Formula & Symmetry & Theory & Density of electronic states g(E) within roughly 0.2 eV on either side of the Fermi level [states/eV per atom] & Average Fermi velocity [10⁵ m/s] \\
\hline
trigonal IrCu2 & P-3m1 & WC & 0.678 & 4.198 \\